Computed values

Task: estimate the HSE06 result for Cd1 Hf1 N2 (R$\bar{3}$m, #166).
Answer: computed min. direct gap 3.300 eV

Task: estimate the LDA result for Al (P6/mmm).
Answer: density of states N(E) averaged over approximately E$_F$ ± 0.2 eV 0.415 states/eV per atom and average v$_F$ 14.64 10⁵ m/s

Q: What does HSE06 give for B3 zinc monoxide (-2.4% [001] uniaxial strain)?
A: The computed band gap is 2.3 eV.
As measured, unstrained ZnO (zinc blende, F-43m) has a band gap of 3.27 eV.

Q: What does PBEsol+D3(BJ) give for Au1 Mg3 Zn2 (Amm2, #38)?
A: The density of states N(E) averaged over approximately E$_F$ ± 0.2 eV is 0.228 states/eV per atom.